First-principles data

Nb4Cu3 in P6/mmm by PBEsol (remark: without LO-TO splitting) → highest-frequency Γ mode without LO–TO splitting 294 1/cm
monoclinic barium strontium tin sulfide (BaSrSnS4) in P21/m by HSE06 → atomic volume 28.9 A^3/atom
Pb2SnZnSe4 in Pm by r2SCAN → energy at which optical absorption first reaches 10 per micrometre 2.073 eV, optical reflectivity at a wavelength of 589 nm 34.56 %, RI at 589 nm 3.776, optical constant k at λ = 589 nm 0.518, RI at 193 nm 1.256, optical constant k at λ = 193 nm 1.810
Sc2ZrPd in P4/mmm by r2SCAN → electronic density of states near the Fermi level (within about 0.2 eV) 1.064 states/eV per atom, mean Fermi velocity ⟨vF⟩ 3.093 10⁵ m/s, G_VRH 39.42 GPa, VRH-averaged elastic modulus E 102.9 GPa, elastic constant C11 156.3 GPa, elastic constant C12 58.58 GPa
LiRuPb2O6 in I4/m by LDA+U → electronic density of states near the Fermi level (within about 0.2 eV) 0.345 states/eV per atom
Ni3AgIn2Bi in Cm by PBEsol → electronic density of states near the Fermi level (within about 0.2 eV) 0.591 states/eV per atom
rhombohedral vanadium telluride (V3Te4) in R-3 by PBEsol → E_f -0.33 eV per atom
monoclinic cobalt palladium silicide (CoPdSi2) in P21 by MACE-MPA-0 (machine-learned potential) (remark: without LO-TO splitting) → highest-frequency Γ mode without LO–TO splitting 363 1/cm
tetragonal Sc3Rh2Pt intermetallic in P4/mmm, biaxial ε∥ = -2%, (001) plane by v2-sregTM (remark: doubtful: the k-mesh, or the interpolation on it, may be too coarse) → electronic density of states near the Fermi level (within about 0.2 eV) 0.407 states/eV per atom
rhombohedral PbNiC2O6 in R-3m by M05-2X (remark: doubtful: the k-points may have missed a band edge, or a crossing of bands) → computed energy gap 7.57 eV
tetragonal GeSe2 in I-42d, under 8 GPa pressure by HSE06 → computed energy gap 1.43 eV; vs measured: GeSe2 (amorphous) at ambient pressure: optical gap = 2.2 eV (optical absorption)
rhombohedral hafnium indium sulfide (HfInS2) in R-3m by PET-OMat-S (machine-learned potential) → lowest zone-center optical phonon frequency (negative if imaginary) 17.18 1/cm